Crystal & Symmetry & Theory & Result \\
\hline
CaSc2Mg3 & P4/mmm & DFT (r2SCAN) & shear modulus 25.2 GPa; Young's modulus 62.7 GPa; Poisson ratio 0.24; density 2.18 g/cm³; hydrostatic bulk modulus 40.7 GPa; universal anisotropy index 2.8 \\
Rh$_9$CoMn$_2$ & #123 & DFT (r2SCAN) & calculated band gap 0.0 eV \\
ZnMgLa$_2$Se$_5$ & #36 & DFT (r2SCAN) & bulk modulus 65 GPa \\
Ba2PAt & R-3m & r²SCAN+rVV10 & nearest neighbours (Ba–P) 3.20 Å; nearest neighbours (Ba–At) 3.75 Å \\
CuSrBaGe$_2$Si & #69 & DFT (r2SCAN) & resistivity times mean free path along worst axis 149 ×10⁻¹⁶ Ω m² \\
Pt$_2$FeV & #123 & DFT (r2SCAN) & interband ε2 (0.5 eV) 56; interband ε2 (0.75 eV) 53; interband ε2 (1 eV) 49; interband ε2 (1.25 eV) 41; interband ε2 (1.5 eV) 37; interband ε2 (2 eV) 36 \\
TaSbS4 & P2/m & r²SCAN+rVV10 & colour CIELAB (L*) 66; colour CIELAB (a*) 7; colour CIELAB (b*) 7; colour CIELAB (C*) 10 \\
LaNbN2 & Pnma & DFT (r2SCAN) & states at the Fermi level per eV per atom of its element (La 5d) 0.21; states at the Fermi level per eV per atom of its element (La 4f) 0.085; states at the Fermi level per eV per atom of its element (Nb 4d) 0.69; states at the Fermi level per eV per atom of its element (N 2p) 0.10 \\